At the r2SCAN+rVV10 level, a B atom (in BH3; bonded to 3 H, and to 2 Si of the surface) of reacted BH3 (inserted into a surface Si-Si bond) on chlorine-passivated Si(100)-2×1 surface with a single Cl on every dimer atom (surface coverage 0.85 nm⁻²) (remark: other products may be lower) shows a B-H bond length (min) of 1.20 Å, a maximum B–H bond length of 1.23 Å, a distance from B to the nearest surface Si atom of 2.00 Å, a length of the longest bond from boron to surface silicon of 2.07 Å and a vertical offset Δz from the highest non-H atom of the pre-adsorption surface of -0.7 Å.